DFT results

formula; symmetry; system; method; remark; result
La2Zn2I; P-6m2; -; DFT-PBEsol; -; average volume per atom 27.1 Å³ per atom
RuRb₄O₄; C2/m; sheared by +3.38% between the [100] and [010] axes; DFT-r2SCAN; without LO-TO splitting; maximum zone-center phonon frequency (no LO-TO splitting) 691 cm^-1
Ba4Cd4SiGe3; I4mm; -; DFT-HSE06; without LO-TO splitting; maximum zone-center phonon frequency (no LO-TO splitting) 207 cm^-1
InMn₂AgTe₄; I-42m; under biaxial strain of -0.75% in the (001) plane; DFT-PBEsol; -; average volume per atom 30.6 Å³ per atom
InZnY₂; Fm-3m; under biaxial strain of +1% in the (110) plane; DFT-HSE06; without LO-TO splitting; maximum zone-center phonon frequency (no LO-TO splitting) 153 cm^-1
4H-Au; -; -; LDA+SOC; without LO-TO splitting; maximum zone-center phonon frequency (no LO-TO splitting) 158 cm^-1
ThBaF₆; Fm-3m; -; r2SCAN+D3(BJ); -; formation enthalpy -4.23 eV atom⁻¹
InCuMgS₃; Cm; -; DFT-HSE06; doubtful: it includes the strain energy of another functional's geometry; formation enthalpy -0.91 eV atom⁻¹
RhKS₂; P-3m1; -; PET-OMat-S (machine-learned potential); -; average volume per atom 20.6 Å³ per atom
V2Ni; Fmmm; -; DFT-HSE06; -; K0 218 GPa
PtNiAl2; Fm-3m; -; DFT-r2SCAN; -; formation enthalpy -0.85 eV atom⁻¹
GaAgV; P4/nmm; -; PET-MAD-S 1.6 (machine-learned potential); -; min. optical phonon freq. at Γ (imag. as negative) 80.17 cm^-1
SiGe₃S₄Se₄; P1; -; rVV10; doubtful; reciprocal of the direction-averaged inverse hole effective mass 1.102 m_0
Mg₄Sr; I4/m; -; DFT-PBEsol; without LO-TO splitting; maximum zone-center phonon frequency (no LO-TO splitting) 278 cm^-1
SnSi₆C₇; I-4m2; -; DFT-r2SCAN; -; calculated lowest direct bandgap 1.427 eV
In₃BP₄; R3m; in the unit cell of Ga₃BP₄; AM05; -; mean density of states in a window of roughly ±0.2 eV centred on EF 0.056 states/eV per atom